| Crystal | Symmetry | System | Theory | Calculated bandgap [eV] | measured |
|---|---|---|---|---|---|
| intermetallic V2Pd8NiRu | #12 | ε_[010] = +2.4%, uniaxial | BEEF-vdW | 0.0 | - |
| AgGaPH | #156 | keeping the KGaPH lattice | SOGGA11-X | 3.1 | - |
| corundum-type In2S3 | - | - | DD-r2SCANH | 1.8 | In2S3 (β, I41/amd): band gap 2.0 eV (direct) |
| TiRuTe | F-43m | - | evGW0@r2SCAN | 1.3 | - |
| intermetallic SrSc2In3 | #123 | - | HISS | 0.0 | - |
| LaScSe2O2 | #41 | - | HSE06 | 1.2 | - |
| ZnTe (zinc telluride) | #216 | [001], [110] shear strain component = +4.5% | DD-r2SCANH | 2.3 | unstrained ZnTe (F-43m): band gap 2.26 eV (bulk) |
| Zn8S6SeTe | #160 | - | HSE06 | 1.1 | - |
| HfZr5In3N3 (hafnium zirconium indium nitride) | #8 | - | HSE06 | 0.0 | - |
| double perovskite NaLa2TaO6 | - | +3% strain along the [100] axis, no transverse cell relaxation | rMS-RPBEl | 4.3 | - |
| MgGa2Te4 | P-42m | - | r2SCAN | 1.1 | - |
| BaMgAsBr | P4/nmm | +2% biaxial strain in the (110) plane | vdW-DF3-opt1 | 1.2 | - |